1. Sn₃Pd₂ (P3̄m1): MACE-MPA-0 (machine-learned potential) formation energy -0.37 eV/atom
2. ScYLi₂Se₄ (P2/m): r²SCAN+D3(BJ)-ATM formation energy -1.92 eV/atom